First-principles data

GGA-PBEsol gives GaAl2As2Sb [#119] a directional harmonic mean hole mass ⟨1/m_h*⟩⁻¹ of 0.150 m_e, a Hill-averaged shear modulus G_H of 35.54 GPa, a Hill-averaged Young's modulus of 89.90 GPa, an elastic stiffness coefficient c11 of 118.2 GPa and an elastic stiffness coefficient c12 of 25.26 GPa.
Experimentally, unstrained CdTe (F-43m) has a hole mass of 0.72 m_e. GGA-PBEsol predicts that zinc-blende CdTe (+1% biaxial strain in the (001) plane) has a directional harmonic mean hole mass ⟨1/m_h*⟩⁻¹ of 0.128 m_e, an elastic strain energy of 0.734 meV per atom and an avg. in-plane stress (+ = tension) of 0.395 GPa.